Calculated properties

- Pd$_2$MnSb (No. 221): TPSS (remark: doubtful: it includes the strain energy of another functional's geometry) total energy with respect to the Fm$\bar{3}$m-ordered phase 60.72 meV atom⁻¹
- Ni$_2$MnSb (No. 131): PBE+D2 (remark: not the ground state; doubtful: it includes the strain energy of another functional's geometry) total energy with respect to the Fm$\bar{3}$m-ordered phase 153.6 meV atom⁻¹
- InMnNi$_2$ (No. 123): PBEsol (remark: doubtful: it includes the strain energy of another functional's geometry) total energy with respect to the Fm$\bar{3}$m-ordered phase 27.18 meV atom⁻¹
- ordered SrHf$_{0.5}$Ti$_{0.5}$O$_3$ (No. 123), P4/mmm order with 33% unlike pairs: PBE total energy with respect to the Fm$\bar{3}$m-ordered phase 11.24 meV atom⁻¹